When HfCuSi (space group Pnma) is calculated with r²SCAN, the plasma frequency is 3.35 eV, the rms Fermi velocity is 4.07 ×10⁵ m/s, the resistivity times mean free path is 18.6 ×10⁻¹⁶ Ω m², the lowest plasma frequency is 2.98 eV, the highest plasma frequency is 3.95 eV and the resistivity times mean free path along best axis is 13.7 ×10⁻¹⁶ Ω m².

We ran r²SCAN on BaCa6Mg6 (space group Immm, No. 71) and found that its plasma frequency is 3.44 eV, its rms Fermi velocity is 4.08 ×10⁵ m/s, its resistivity times mean free path is 18.6 ×10⁻¹⁶ Ω m², its lowest plasma frequency is 3.22 eV, its highest plasma frequency is 3.78 eV and its resistivity times mean free path along best axis is 15.4 ×10⁻¹⁶ Ω m².

We ran r²SCAN on B4Co3Ni (space group Pm, No. 6) and found that its plasma frequency is 3.33 eV, its rms Fermi velocity is 3.03 ×10⁵ m/s, its resistivity times mean free path is 14.9 ×10⁻¹⁶ Ω m², its lowest plasma frequency is 2.81 eV, its highest plasma frequency is 3.71 eV and its resistivity times mean free path along best axis is 12.1 ×10⁻¹⁶ Ω m².

When Au6CaY5 (space group Cmmm, No. 65) is calculated with r²SCAN, the plasma frequency is 4.68 eV, the rms Fermi velocity is 6.00 ×10⁵ m/s, the resistivity times mean free path is 14.5 ×10⁻¹⁶ Ω m², the lowest plasma frequency is 4.40 eV, the highest plasma frequency is 4.99 eV and the resistivity times mean free path along best axis is 13.2 ×10⁻¹⁶ Ω m².

We ran r2SCAN+rVV10 on Al3Te4 (space group R-3m, No. 166) and found that its plasma frequency is 3.35 eV, its rms Fermi velocity is 7.82 ×10⁵ m/s, its resistivity times mean free path is 36.2 ×10⁻¹⁶ Ω m², its lowest plasma frequency is 1.20 eV, its highest plasma frequency is 4.01 eV and its resistivity times mean free path along best axis is 25.8 ×10⁻¹⁶ Ω m².

We ran r²SCAN on AlLaNiPd (space group P63mc, No. 186) and found that its plasma frequency is 4.59 eV, its rms Fermi velocity is 5.10 ×10⁵ m/s, its resistivity times mean free path is 12.7 ×10⁻¹⁶ Ω m², its lowest plasma frequency is 3.60 eV, its highest plasma frequency is 5.02 eV and its resistivity times mean free path along best axis is 11.1 ×10⁻¹⁶ Ω m².

We ran r²SCAN on FeLa2Mg4Rh (space group Amm2, No. 38) and found that its plasma frequency is 2.07 eV, its rms Fermi velocity is 2.59 ×10⁵ m/s, its resistivity times mean free path is 32.4 ×10⁻¹⁶ Ω m², its lowest plasma frequency is 1.26 eV, its highest plasma frequency is 2.90 eV and its resistivity times mean free path along best axis is 17.2 ×10⁻¹⁶ Ω m².

We ran r²SCAN on SrYZn4 (space group P6/mmm, No. 191) and found that its plasma frequency is 3.95 eV, its rms Fermi velocity is 5.16 ×10⁵ m/s, its resistivity times mean free path is 17.8 ×10⁻¹⁶ Ω m², its lowest plasma frequency is 2.82 eV, its highest plasma frequency is 4.41 eV and its resistivity times mean free path along best axis is 15.0 ×10⁻¹⁶ Ω m².

We ran r2SCAN+rVV10 on K2RhBr2Cl4 (space group I4/mmm) and found that its plasma frequency is 1.40 eV, its rms Fermi velocity is 1.98 ×10⁵ m/s, its resistivity times mean free path is 53.1 ×10⁻¹⁶ Ω m², its lowest plasma frequency is 1.30 eV, its highest plasma frequency is 1.59 eV and its resistivity times mean free path along best axis is 42.3 ×10⁻¹⁶ Ω m².

When B6Sc2Ti (space group P6/mmm, No. 191) is calculated with r²SCAN, the plasma frequency is 4.81 eV, the rms Fermi velocity is 5.52 ×10⁵ m/s, the resistivity times mean free path is 12.2 ×10⁻¹⁶ Ω m², the lowest plasma frequency is 4.22 eV, the highest plasma frequency is 5.08 eV and the resistivity times mean free path along best axis is 10.9 ×10⁻¹⁶ Ω m².

When Cr8Hf3Ti (space group P3m1, No. 156) is calculated with r²SCAN, the plasma frequency is 2.57 eV, the rms Fermi velocity is 2.66 ×10⁵ m/s, the resistivity times mean free path is 20.6 ×10⁻¹⁶ Ω m², the lowest plasma frequency is 2.43 eV, the highest plasma frequency is 2.83 eV and the resistivity times mean free path along best axis is 18.8 ×10⁻¹⁶ Ω m².

We ran r²SCAN on BaCaSn3 (space group P42/mmc, No. 131) and found that its plasma frequency is 3.17 eV, its rms Fermi velocity is 6.11 ×10⁵ m/s, its resistivity times mean free path is 32.1 ×10⁻¹⁶ Ω m², its lowest plasma frequency is 2.84 eV, its highest plasma frequency is 3.74 eV and its resistivity times mean free path along best axis is 24.8 ×10⁻¹⁶ Ω m².